{"compound": "ordered Mg₀.₅Zn₀.₅Hf₀.₅Zr₀.₅", "space_group": "P4mm, tetragonal", "system": "(110) face, film thickness 6.5 Å", "method": "HISS+SOC", "electron work function [eV]": 3.68}
{"compound": "YHfN₂", "space_group": "R-3m, rhombohedral", "system": "(11-20) face, film thickness 6.5 Å", "method": "r2SCAN+SOC", "electron work function [eV]": 3.14}
{"compound": "SrRhNiSb₂", "space_group": "P4/nmm, tetragonal", "system": "(100) face, film thickness 8.9 Å", "method": "HLE17", "electron work function [eV]": 4.43}
{"compound": "ordered In₀.₆Ga₀.₄Te", "space_group": "I4/mmm, tetragonal", "system": "(001) face, film thickness 15.0 Å", "method": "HSE06", "electron work function [eV]": 4.62}
{"compound": "Ti₆ZnTe₂", "space_group": "P-62m, hexagonal", "system": "(10-10) face, film thickness 18.3 Å", "method": "HSE06", "electron work function [eV]": 3.65}
{"compound": "Fe₅WSi₄", "system": "(110)-oriented film, approximately 8 Å thick, indexed in the ordered unit cell, with Co on the outermost Fe sites", "method": "BEEF-vdW", "electron work function [eV]": 5.04}
{"compound": "BaNiGa₃", "space_group": "I4mm, tetragonal", "system": "(100) face, film thickness 11.0 Å", "method": "r2SCAN", "electron work function [eV]": 3.33}
{"compound": "Zr2Co2Sn", "space_group": "P4/mbm", "system": "(100) surface, 7.1 Å film", "method": "HSE06", "electron work function [eV]": 3.44}